Simulation summary

DFT-r2SCAN run on VReO₆ (space group P1, #1) finished: theoretical energy band gap = 1.34 eV
r²SCAN, of the electrons alone, at long wavelengths run on elpasolite K₂NaScF₆ (space group Fm3̄m, #225) finished: Δn = 0.000, refr. index = 1.430
DFT-r2SCAN run on La₃GaN (space group Imma, #74) finished: theoretical energy band gap = 0.00 eV
r²SCAN+rVV10 run on Li₃Ag₂B₂ (space group R3̄m, #166) finished: net magnetization = 0.00 Bohr magnetons per atom
DFT-r2SCAN run on Sc₅Sn₃ (space group P6₃/mcm, #193) finished: current spin polarisation (positive for majority spin) = 0.0 %, minimum directional plasma frequency = 1.64 eV, ħω_p (largest principal component) = 1.66 eV, resistivity–mean free path product = 37.0 10⁻¹⁶ Ω m², resistivity × electron MFP, best axis = 32.6 10⁻¹⁶ Ω m², product of bulk resistivity and mean free path along the least favourable axis = 39.7 10⁻¹⁶ Ω m²
r²SCAN+rVV10 run on PoTe (space group Fm3̄m, #225) finished: formation energy per atom = 0.02 eV atom⁻¹
DFT-HSE06 run on LiLaO(OH)₂ (space group P2₁/m, #11) finished: theoretical energy band gap = 4.28 eV
DFT-HSE06 run on SnGeTe₂ (space group P4/mmm, #123) finished: theoretical energy band gap = 0.00 eV